Ag2 Hg1 Se2 Sn1 Te2 [#1], (203) face by r2SCAN+rVV10 (remark: a learned potential puts a cut that couldn't be used 0.09 J/m² lower) => semilocal ionisation energy 5.28 eV, semilocal electron affinity 5.12 eV
CuAu-ordered GaAs0.5P0.5, (112) face, against: water by DFT (r2SCAN) => semilocal ionisation energy 5.28 eV, semilocal electron affinity 3.77 eV
M-type YTaO4, (021) face, against: SiC by DFT (r2SCAN) => semilocal ionisation energy 7.17 eV, semilocal electron affinity 2.54 eV
Ho2 O2 Te1 [#139], (100) face by r2SCAN+rVV10 (remark: 4f levels left out) => semilocal ionisation energy 4.27 eV, semilocal electron affinity 2.90 eV
olivine-type Cd2GeO4, (100) face, against: water by DFT (r2SCAN) => semilocal ionisation energy 6.19 eV, semilocal electron affinity 4.43 eV
beta-LiAsSe2, (010) face, atoms: as cut by r2SCAN+rVV10 => semilocal ionisation energy 4.88 eV, semilocal electron affinity 4.26 eV
CdGaSbTe [Pmn21], (010) surface, against: TiO2 by r2SCAN+rVV10 => semilocal ionisation energy 4.74 eV, semilocal electron affinity 3.86 eV
As3 Ge3 Rb1 [#62], (010) face, atoms: as cut by r2SCAN+rVV10 => semilocal ionisation energy 4.61 eV, semilocal electron affinity 3.66 eV
O9 Te4 [#148], (0001) face by r2SCAN+D3 => semilocal ionisation energy 6.88 eV, semilocal electron affinity 4.04 eV
Cu2 S3 Si1 Te1 Zn1 [#1], (20-1) face by r2SCAN+rVV10 => semilocal ionisation energy 5.44 eV, semilocal electron affinity 3.81 eV
Cu2 S2 Se2 Si1 Zn1 [#1], (20-3) face by r2SCAN+rVV10 => semilocal ionisation energy 5.44 eV, semilocal electron affinity 3.87 eV
Al1 Ga2 In1 O6 [#33], (120) face, atoms: as cut by DFT (r2SCAN) => semilocal ionisation energy 7.01 eV, semilocal electron affinity 3.87 eV